1. BaPt₂Al₂ [I4/mmm, tetragonal]: DFT-r2SCAN net spin moment 0.00 Bohr magnetons per atom
2. magnesium scandium sulfide [Cm, monoclinic]: DFT-r2SCAN net spin moment 0.00 Bohr magnetons per atom
3. TcCCl₇ [Amm2, orthorhombic]: r²SCAN+rVV10 net spin moment 0.00 Bohr magnetons per atom
4. Fe₃CoAs₄ [Pm, monoclinic]: DFT-r2SCAN (remark: the magnetic order is undecided) net spin moment 0.00 Bohr magnetons per atom
5. Ru₂BeO [P3m1, trigonal]: DFT-r2SCAN net spin moment 0.00 Bohr magnetons per atom
6. Co₂Mn₃SiO₁₀(OH)₂ [Pm, monoclinic]: r²SCAN+rVV10 net spin moment 0.00 Bohr magnetons per atom
7. TiNiGe [P6₃mc, hexagonal]: DFT-r2SCAN net spin moment 0.00 Bohr magnetons per atom
8. Al₄As₂Se₃ [Cc, monoclinic]: DFT-r2SCAN net spin moment 0.00 Bohr magnetons per atom
9. Ni8MnAlO8(BO3)2 [Pm]: DFT-HSE06 net spin moment 0.15 Bohr magnetons per atom
10. BaBiSbSe₂ [Cm, monoclinic]: DFT-r2SCAN net spin moment 0.00 Bohr magnetons per atom
11. Sc₂ZrS₄ [Cmmm, orthorhombic]: r²SCAN+rVV10 net spin moment 0.00 Bohr magnetons per atom
12. Hf2Si3Bi2 [Pmm2]: r²SCAN+rVV10 net spin moment 0.00 Bohr magnetons per atom